Calculated properties

monoclinic ZrO2 (space group P21/c), vacancy of Zr, charge -1, spin 1/2, about C1 symmetry, nucleus: Zr with 7 O at 2.04 to 2.39 Å, 3.34 Å from the atom with the most spin by r2SCAN on HSE06 geometries (remark: the state is in doubt; the isotropic part lacks core polarization; in a test radical the isotropic part was over 25% off the all-electron value) -> axial hyperfine parameter b of ⁹¹Zr (defined by A∥ = a + 2b) -0.20 MHz